{"compound": "HfF4 (amorphous)", "system": "ligand transfer F* + Al(CH3)3 → CH3* + AlF(CH3)2, which hands CH3 to a top Hf atom (originally bonded to 6 F), cell area 1.39 nm²", "method": "r2SCAN+rVV10", "remark": "one site of one small amorphous model", "length of the newly formed C-Hf bond in the product [Å]": 2.17}